Relaxed structures from a DFT study of cleavage through a sheet of Re on Ir sites in the (111) plane of Ir (Fm-3m); 3.91 Re per nm² or 1 per 4 primitive cells of the plane, neutral cell, cut between atomic planes 2.22 Å apart

They can include metastable forms, forms that only their symmetry keeps from distorting, and reference structures, such as a clean host or a free molecule. Many lattices were held, and may come from another functional. Learned potentials proposed many of the starting structures, and made any amorphous part.

A slab (27 Ir and 1 Re atoms), relaxed in r2SCAN with the first 4 atoms held:
28
Lattice="5.4355 0 0 2.7177 4.7073 0 0 0 25.8" pbc="T T F"
Ir 1.36 0.784 12.907
Ir 4.077 0.784 12.907
Ir 2.719 3.138 12.907
Ir 5.436 3.138 12.907
Ir 1.36 0.784 6.299
Ir 4.077 0.784 6.303
Ir 2.718 3.138 6.303
Ir 5.437 3.138 6.303
Ir 2.719 1.569 8.462
Ir 5.436 1.569 8.462
Ir 4.077 3.922 8.462
Ir 6.795 3.922 8.461
Ir 1.36 2.354 10.674
Ir 4.077 2.353 10.681
Ir 2.718 4.706 10.674
Ir 5.437 4.706 10.674
Ir 2.72 1.57 15.145
Ir 5.434 1.57 15.145
Ir 4.077 3.92 15.145
Ir 6.795 3.922 15.08
Ir 0.005 0.002 17.369
Ir 2.714 0.002 17.369
Ir 1.36 2.348 17.369
Ir 4.077 2.353 17.363
Re 1.36 0.784 19.472
Ir 4.077 0.799 19.532
Ir 2.731 3.13 19.532
Ir 5.423 3.13 19.532

A periodic cell of the crystal with a sheet of the guest (Ir27Re), relaxed in r2SCAN:
{"group": "R-3m", "cell": {"a": 5.435, "c": 46.709}, "sites": [["Ir", "6c", 0, 0, 0.1429], ["Ir", "6c", 0, 0, 0.2857], ["Ir", "6c", 0, 0, 0.4294], ["Ir", "9e", 0, 0.5, 0], ["Ir", "18h", 0.0001, 0.5001, 0.5716], ["Ir", "18h", 0.0004, 0.5002, 0.8571], ["Ir", "18h", 0.0015, 0.5007, 0.7139], ["Re", "3a", 0, 0, 0]]}
